We ran r2SCAN+rVV10 on t-phase (P42/nmc) ZrO₂ with Ga and Sc dopants on 3.12% and 3.12% of the cation sites and compensating vacancies on 1.56% of the O sublattice (relaxed lattice parameters and positions (zero stress), one Zr₃₀GaScO₆₃ SQS, no configurational averaging) and found that its ρ is 6.007 g/cm^3 and its effective frequency of the polar phonons is 223 cm-1.

We ran r2SCAN+rVV10 on wurtzite Al0.75Sc0.25N with Zn on 8.33% of the cation sites and Ti on 8.33% of the cation sites (stress-free, one quasi-random Al28Sc12Ti4Zn4N48 cell) and found that its ρ is 3.645 g/cm^3, its effective polar optical phonon frequency in the plane normal to c is 599 cm-1 and its effective polar phonon frequency (∥ c) is 481 cm-1.

We ran r2SCAN+rVV10 on wurtzite Al0.67Sc0.33N with As on 2.08% of the anion sites (stress-free, one quasi-random Al32Sc16N47As cell) and found that its ρ is 3.430 g/cm^3, its effective polar optical phonon frequency in the plane normal to c is 601 cm-1 and its effective polar phonon frequency (∥ c) is 482 cm-1.

When scandium- and fluorine-doped tetragonal ZrO₂ (space group P42/nmc) with Sc on 3.12% of the cation sites and F on 1.56% of the anion sites (relaxed lattice parameters and positions (zero stress), one Zr₃₁ScO₆₃F SQS, no configurational averaging) is calculated with r2SCAN+rVV10, the ρ is 6.027 g/cm^3 and the effective frequency of the polar phonons is 205 cm-1.

We ran r2SCAN+rVV10 on wurtzite GaN containing 25 at.% neodymium relative to total cations (relaxed lattice parameters and positions (zero stress), one Ga₃₆Nd₁₂N₄₈ SQS, no configurational averaging) and found that its ρ is 6.469 g/cm^3, its effective polar optical phonon frequency in the plane normal to c is 461 cm-1 and its effective polar phonon frequency (∥ c) is 412 cm-1.

When nitrogen atoms inserted at random interstitial positions in Rh [#225] (N_defects/N_sites = 2.9/100) is calculated with DFT-PBEsol, the mass density is 12.5 g/cm^3 and the ΔV/V_0 vs. the defect-free crystal with equal site count (uncertainty ≥ 0.5 percentage points) is 1.8 %.

We ran rev-vdW-DF2 on solid Os(C7H8)(C6H8) (C7H8 has SMILES Cc1ccccc1, C6H8 has SMILES C1=CCCC=C1) (molecular crystal, SG P1̄, 2 f.u./primitive cell, hypothetical packing modeled on the Ru analog) and found that its mass density is 2.370 g/cm^3 and its frequency of the lowest optical mode at the Γ point is 28 cm-1.

When t-phase Hf₀.₅Zr₀.₅O₂ (P42/nmc) with 6.25% Al (cation-site basis) and 1.56% compensating O vacancies (O-site basis) (Hf₁₅Zr₁₅Al₂O₆₃ SQS supercell, one configuration, matched to the polar phase's (001) plane at +1% biaxial strain, own lowest-energy orientation) is calculated with r2SCAN+rVV10 (remark: the tetragonal cell is distorted, and is tetragonal only on average), the ρ is 7.830 g/cm^3 and the effective frequency of the polar phonons is 270 cm-1.

We ran DFT-PBEsol on randomly placed P atoms on Si sites in MoSi2 [I4/mmm] (3.2 per 100 lattice sites, or 5% of the Si sites) and found that its mass density is 6.37 g/cm^3 and its ΔV/V_0 vs. the defect-free crystal with equal site count (uncertainty ≥ 0.5 percentage points) is -0.2 %.

When wurtzite Al0.75Sc0.25N with Zn on 8.33% of the cation sites and Si on 8.33% of the cation sites (stress-free, one quasi-random Al28Sc12Si4Zn4N48 cell) is calculated with r2SCAN+rVV10, the ρ is 3.610 g/cm^3, the effective polar optical phonon frequency in the plane normal to c is 606 cm-1 and the effective polar phonon frequency (∥ c) is 500 cm-1.

When (Ca, Sn)-codoped w-AlN with Ca on 8.33% and Sn on 8.33% of cation sites (relaxed lattice parameters and positions (zero stress), one Al₄₀Ca₄Sn₄N₄₈ SQS, no configurational averaging) is calculated with r2SCAN+rVV10, the ρ is 3.682 g/cm^3, the effective polar optical phonon frequency in the plane normal to c is 616 cm-1 and the effective polar phonon frequency (∥ c) is 553 cm-1.

We ran r2SCAN+rVV10 on wurtzite AlN containing 50 at.% lutetium relative to total cations (relaxed lattice parameters and positions (zero stress), one Al₂₄Lu₂₄N₄₈ SQS, no configurational averaging) and found that its ρ is 7.326 g/cm^3, its effective polar optical phonon frequency in the plane normal to c is 526 cm-1 and its effective polar phonon frequency (∥ c) is 430 cm-1.